HSE03 run on cubic Ag2O, uniaxial [110] strain of -0.75% finished: calculated energy gap = 1.0 eV; vs lab value: unstrained Ag2O (Pn-3m): band gap = 1.2 eV (300 K)